Calculations on the P_Si–V_Si center in zinc-blende Si0.5Ge0.5 (an ordered alloy, charge 0, spin 1/2, about C1 symmetry, nucleus: Ge with 3 Si at 2.42 to 2.50 Å, 3.64 Å from the atom with the most spin) with PBEsol on HSE06 geometries (remark: the ground state is unsure; the isotropic part lacks core polarization) yield an isotropic hyperfine coupling A_iso of the ⁷³Ge nucleus of -28.8 MHz and a uniaxial part (A∥ − A_iso)/2 of the Ge-73 hyperfine tensor of -1.86 MHz.